DFT results

| Formula | Space group | Case | Theory | E_form [eV] |
|---|---|---|---|---|
| GeSi2 | Imm2 | neutral H interstitial (H_i), Si-rich case, periodic cell with 30 atoms | PET-OMat-S (machine-learned potential) | 1.3 |